Computed values

Mg3Cd2ZnSe6 [P-4m2] was studied in SCAN0, where its computed lowest direct bandgap equals 3.491 eV.